Computed values

Within r2SCAN+D3(BJ), C5H10N2Te2 (C2/c) (at 6 GPa) is found to have a longest Te–neighbour distance in the first coordination sphere of 2.216 Å and a relative change in volume ΔV/V0 of -20.45 %. Mg4Hg2S5Se (No. 156) was studied in PET-OMat-S (machine-learned potential), where its formation energy per atom equals -1.0 eV atom⁻¹.